Calculated properties

Task: estimate the DFT (r2SCAN) result for orthorhombic Sc5Cu2Al4 (Pbam).
Answer: width of the hyperbolic frequency range 0.00 eV and average interband ε₂ between 800 and 2500 nm 36

Q: What does DFT (r2SCAN) give for cubic PdPtCuAl (F-43m)?
A: The unscreened free-carrier plasma energy ħω_p is 7.03 eV, the ħω of the lowest plasmon is 17.43 eV, the plasmonic FOM (−Re ε/Im ε) at 633 nm is 0.56, the solar absorptance at zero transmittance is 32 %, the visible light transmittance of a 10 nm film is 36 % and the average interband ε₂ between 800 and 2500 nm is 20.

Task: estimate the hybrid DFT (HSE06) result for Pb5ZnGa6S15 (Ama2).
Answer: computed electronic band gap 3.10 eV
As measured, Pb5ZnGa6S15 (Ama2) has a band gap of 2.32 eV (orthorhombic).

Q: What does r²SCAN+U give for Ba4CrSn3O12 (Im-3m)?
A: The E_above_hull is 47 meV/atom, the density ρ is 7.02 g cm⁻³ and the formation energy with SOC is -2.528 eV per atom.